## SnO2 (P3221), (0001) surface, 12.8 Å film
r2SCAN meta-GGA results
E_vac − E_CBM: 5.83 eV
expt.: SnO2 (P42/mnm): electron affinity 4.8 eV

## (11-20)-oriented ordered GaP0.5As0.25Sb0.25 surface (R3m), film thickness 8.1 Å
DFT (PBE) results
E_vac − E_CBM: 3.92 eV

## (0001)-oriented hexagonal sodium bismuthide surface (P63/mmc), film thickness 19.3 Å
HSE06 hybrid DFT results
E_vac − E_CBM: 2.73 eV

## ZrSnO4 (zirconium tin oxide) (I41/amd), (001) facet, film thickness 3.4 Å
PBE0@PBE results
E_vac − E_CBM: 5.05 eV

## rutile MgF2 (P42/mnm), (100) surface, 11.6 Å film
DFT-LDA results
E_vac − E_CBM: 3.51 eV

## MnZn4Se5 (manganese zinc selenide) (R3m), (11-20) facet, film thickness 8.2 Å
AM05 results
E_vac − E_CBM: 4.20 eV

## (110)-oriented lithium nitride hydride surface (I41/a), film thickness 6.8 Å
PBE+D2 results
E_vac − E_CBM: 1.55 eV

## HfTiO4 (C2/m), (001) surface, 19.6 Å film
r2SCAN meta-GGA results
E_vac − E_CBM: 3.42 eV

## (100)-oriented AgBiOTe surface (P4/nmm), film thickness 4.1 Å
DFT (PBEsol) results
E_vac − E_CBM: 3.80 eV

## (001)-oriented cubic rubidium borohydride surface (F-43m), film thickness 10.4 Å
PBE+D3 results
E_vac − E_CBM: 0.94 eV

## (11-20)-oriented ordered Ba0.5Sr0.5F2 surface (R-3m), film thickness 6.4 Å
DFT (PBEsol) results
E_vac − E_CBM: 0.95 eV

## (110)-oriented B2 potassium chloride surface, film thickness 10.8 Å
PBE+D4 results
E_vac − E_CBM: 1.35 eV
expt.: KCl (Fm-3m): electron affinity 0.38 eV (single crystal, additively coloured crystal with K colloids, 300-450 C, assuming metal work function 2.2 eV, electronic conductivity temperature dependence)